- monoclinic (P21/c) ZrO2, clamped to the polar phase's (111) plane at 0% biaxial strain, in its own lowest orientation: r2SCAN+rVV10 (remark: the monoclinic phase is strongly distorted) effective number of nearest neighbors of Zr 6.2, average bond length of Zr 2.132 Å, effective number of nearest neighbors of O 3.2, average bond length of O 2.135 Å